Task: estimate the HISS result for a regular Si atom (as a self-trapping site) near the interface of HfO2/SiO2 on Si(110) (1.6 Å into the amorphous SiO2 from interface 3, the second interface of SiO2 with HfO2, at a site bonded to 4 O, Fermi level at the VBM of Si) (remark: one site in one model; not checked against measurements).
Answer: E_f(q = 0) relative to the neutral as-built site 0.00 eV